Formula & Space group & Functional & Remark & Result \\
\hline
TaPd6Zn & P4/mmm & PET-OMat-S (machine-learned potential) & - & elastic constant C44 94.75 GPa; Hill-averaged Poisson ratio 0.315; longitudinal sound speed in the polycrystalline material 4.712 km/s; isotropic aggregate VS 2.448 km/s; Debye temperature from elastic wave velocities 328.7 K \\
CrNi5P & P4/mmm & MACE-MPA-0 (machine-learned potential) & - & elastic constant C44 94.35 GPa; Hill-averaged Poisson ratio 0.307; longitudinal sound speed in the polycrystalline material 6.243 km/s; isotropic aggregate VS 3.292 km/s; Debye temperature from elastic wave velocities 484.5 K \\
Pb3AsClBr2 & P4/mmm & DFT-PBEsol & doubtful: differences from other cells or methods may come from unequal k-meshes, smearings or other settings & elastic constant C44 9.39 GPa \\
MgHgSn2O6 & R3 & MACE-MPA-0 (machine-learned potential) & - & elastic constant C44 28.12 GPa; Hill-averaged Poisson ratio 0.342; longitudinal sound speed in the polycrystalline material 5.111 km/s; isotropic aggregate VS 2.505 km/s; Debye temperature from elastic wave velocities 359.0 K \\